[r2SCAN] CaCu8Sb4 in No. 87, Sb-121 Moessbauer spectrometry: Sb isomer shift δ (vs. InSb) = 0.69 mm/s, e²qQ for Sb = 2.48 mm/s, Vzz(Sb) = -5.67 ×10²¹ V/m², EFG asymmetry (Sb) = 0.18
[r2SCAN+rVV10] BaScSb in No. 139, Sb-121 Moessbauer spectrometry: Sb isomer shift δ (vs. InSb) = 1.51 mm/s, e²qQ for Sb = 0.04 mm/s, Vzz(Sb) = -0.095 ×10²¹ V/m², EFG asymmetry (Sb) = 0.00
[r2SCAN+rVV10] Cu2Sb2Se5 in No. 12, Sb-121 Moessbauer spectrometry: Sb isomer shift δ (vs. InSb) = -4.42 mm/s, e²qQ for Sb = 7.04 mm/s, Vzz(Sb) = -16.1 ×10²¹ V/m², EFG asymmetry (Sb) = 0.05
[r2SCAN] Cu5Sb2 in No. 72, Sb-121 Moessbauer spectrometry: Sb isomer shift δ (vs. InSb) = 0.02 mm/s, e²qQ for Sb = 1.18 mm/s, Vzz(Sb) = -2.69 ×10²¹ V/m², EFG asymmetry (Sb) = 0.80
[r2SCAN] CeIrSb in No. 62, Sb-121 Moessbauer spectrometry: Sb isomer shift δ (vs. InSb) = 1.89 mm/s, e²qQ for Sb = -2.68 mm/s, Vzz(Sb) = 6.12 ×10²¹ V/m², EFG asymmetry (Sb) = 0.10
[r2SCAN+rVV10] ordered Cs2.5Li0.5Sb in No. 194, Sb-121 Moessbauer spectrometry: Sb isomer shift δ (vs. InSb) = 0.80 mm/s, e²qQ for Sb = 0.14 mm/s, Vzz(Sb) = -0.31 ×10²¹ V/m², EFG asymmetry (Sb) = 0.00
[r2SCAN] Y8Ge5Sb in No. 82, Sb-121 Moessbauer spectrometry: Sb isomer shift δ (vs. InSb) = 1.55 mm/s, e²qQ for Sb = -3.81 mm/s, Vzz(Sb) = 8.68 ×10²¹ V/m², EFG asymmetry (Sb) = 0.00
[r2SCAN] Li8SbS6 in R-3, 121Sb Mössbauer spectrum: Sb isomer shift δ (vs. InSb) = -4.07 mm/s, e²qQ for Sb = 0.03 mm/s, Vzz(Sb) = -0.059 ×10²¹ V/m², EFG asymmetry (Sb) = 0.36
[r2SCAN+rVV10] CuSb2F8 in No. 12, Sb-121 Moessbauer spectrometry: Sb isomer shift δ (vs. InSb) = -8.30 mm/s, e²qQ for Sb = 11.88 mm/s, Vzz(Sb) = -27.1 ×10²¹ V/m², EFG asymmetry (Sb) = 0.69
[r2SCAN+rVV10] MgZrSb2 in No. 164, Sb-121 Moessbauer spectrometry: Sb isomer shift δ (vs. InSb) = 0.99 mm/s, e²qQ for Sb = 1.17 mm/s, Vzz(Sb) = -2.68 ×10²¹ V/m², EFG asymmetry (Sb) = 0.00
[r2SCAN] ZrSbH in No. 187, Sb-121 Moessbauer spectrometry: Sb isomer shift δ (vs. InSb) = 1.37 mm/s, e²qQ for Sb = -0.36 mm/s, Vzz(Sb) = 0.82 ×10²¹ V/m², EFG asymmetry (Sb) = 0.00
[r2SCAN+rVV10] Cs2Rb3CuSb2 in No. 166, Sb-121 Moessbauer spectrometry: Sb isomer shift δ (vs. InSb) = 1.14 mm/s, e²qQ for Sb = -0.70 mm/s, Vzz(Sb) = 1.59 ×10²¹ V/m², EFG asymmetry (Sb) = 0.00
[r2SCAN] Eu2RhSbO7 in No. 74, Sb-121 Moessbauer spectrometry: Sb isomer shift δ (vs. InSb) = 7.44 mm/s, e²qQ for Sb = -4.42 mm/s, Vzz(Sb) = 10.1 ×10²¹ V/m², EFG asymmetry (Sb) = 0.36
[r2SCAN] Nb6SbTe in No. 200, Sb-121 Moessbauer spectrometry: Sb isomer shift δ (vs. InSb) = 3.40 mm/s, e²qQ for Sb = 0.00 mm/s
[r2SCAN] CrSbSe in No. 198, Sb-121 Moessbauer spectrometry: Sb isomer shift δ (vs. InSb) = -0.71 mm/s, e²qQ for Sb = -24.15 mm/s, Vzz(Sb) = 55.1 ×10²¹ V/m², EFG asymmetry (Sb) = 0.00
[r2SCAN] Zr2Pt2InSb in No. 122, Sb-121 Moessbauer spectrometry: Sb isomer shift δ (vs. InSb) = 2.16 mm/s, e²qQ for Sb = -0.82 mm/s, Vzz(Sb) = 1.86 ×10²¹ V/m², EFG asymmetry (Sb) = 0.00
[r2SCAN] Li3PuSb2 in P-3m1, 121Sb Mössbauer spectrum: Sb isomer shift δ (vs. InSb) = 1.52 mm/s, e²qQ for Sb = -1.50 mm/s, Vzz(Sb) = 3.43 ×10²¹ V/m², EFG asymmetry (Sb) = 0.57
[r2SCAN] Sc4IrSb in No. 11, Sb-121 Moessbauer spectrometry: Sb isomer shift δ (vs. InSb) = 1.74 mm/s, e²qQ for Sb = -6.44 mm/s, Vzz(Sb) = 14.7 ×10²¹ V/m², EFG asymmetry (Sb) = 0.21
[r2SCAN+rVV10] Pb2GeSbS5 in No. 36, Sb-121 Moessbauer spectrometry: Sb isomer shift δ (vs. InSb) = -6.82 mm/s, e²qQ for Sb = 6.64 mm/s, Vzz(Sb) = -15.1 ×10²¹ V/m², EFG asymmetry (Sb) = 0.56
[r2SCAN+rVV10] RbSbOSe in No. 9, Sb-121 Moessbauer spectrometry: Sb isomer shift δ (vs. InSb) = -3.04 mm/s, e²qQ for Sb = 14.04 mm/s, Vzz(Sb) = -32.0 ×10²¹ V/m², EFG asymmetry (Sb) = 0.32
[r2SCAN] Ni9Zn2Sb in No. 123, Sb-121 Moessbauer spectrometry: Sb isomer shift δ (vs. InSb) = 2.83 mm/s, e²qQ for Sb = -1.78 mm/s, Vzz(Sb) = 4.06 ×10²¹ V/m², EFG asymmetry (Sb) = 0.00
[r2SCAN+rVV10] Ca2YbSbBr3 in No. 123, Sb-121 Moessbauer spectrometry: Sb isomer shift δ (vs. InSb) = 1.85 mm/s, e²qQ for Sb = -0.05 mm/s, Vzz(Sb) = 0.125 ×10²¹ V/m², EFG asymmetry (Sb) = 0.00
[r2SCAN] Ag4Sb in No. 87, Sb-121 Moessbauer spectrometry: Sb isomer shift δ (vs. InSb) = -1.72 mm/s, e²qQ for Sb = 1.57 mm/s, Vzz(Sb) = -3.59 ×10²¹ V/m², EFG asymmetry (Sb) = 0.00
[r2SCAN+rVV10] RbTlSb in C2/m, 121Sb Mössbauer spectrum: Sb isomer shift δ (vs. InSb) = -0.73 mm/s, e²qQ for Sb = -12.78 mm/s, Vzz(Sb) = 29.2 ×10²¹ V/m², EFG asymmetry (Sb) = 0.50